Sc3In2N5 [C2/m], (100) surface, 18.4 Å film by PET-OMAD-S (machine-learned potential) → γ_surf 2.41 J/m2
SnCuO2 [P4mm], sheet, 2L by LDA (remark: doubtful) → N(E) within ~0.2 eV of EF 0.424 states/eV per atom